Within r²SCAN+rVV10, gallium selenide (Ga7Se10) in R32, #155 is found to have a me* in the ab plane of 0.80 m_0 and an electron effective mass along the c axis of 0.63 m_0.
TlSbO3 in P-31c, #163 was studied in r²SCAN+rVV10, where its me* in the ab plane equals 2.6 m_0 and its electron effective mass along the c axis equals 0.97 m_0.
tetragonal yttrium oxyfluoride was studied in r2SCAN meta-GGA, where its me* in the ab plane equals 0.87 m_0 and its electron effective mass along the c axis equals 1.1 m_0.
Within r²SCAN+rVV10, C4H5AgN2 in P21/c, #14 is found to have a conduction-band effective mass along a of 1.6 m_0, an effective mass of electrons along the ab-plane normal of 1.9 m_0 and an electron effective mass along b of 2.8 m_0.
Within r²SCAN+rVV10, lanthanum cobalt bromide (La6CoBr10) in P-1, #2 is found to have an electron mass 21° off the a-axis of 8.2 m_0, an effective electron mass at 12° to the ab-plane normal of 13 m_0 and an effective mass mn* for electrons 19° away from [110] of 16 m_0.
Within r2SCAN meta-GGA, Nb4Co5Bi5 intermetallic in I-4, #82 is found to have a me* in the ab plane of 2.2 m_0 and an electron effective mass along the c axis of 1.6 m_0.
Within r²SCAN+rVV10, potassium lutetium telluride (KLuTe2) in P63/mmc, #194 is found to have a me* in the ab plane of 0.41 m_0 and an electron effective mass along the c axis of 0.67 m_0.
GaHSe in Cm, #8 was studied in r²SCAN+rVV10, where its electron effective mass along b equals 0.31 m_0, its conduction-band effective mass along a equals 0.50 m_0 and its electron effective mass along the c axis equals 4.8 m_0.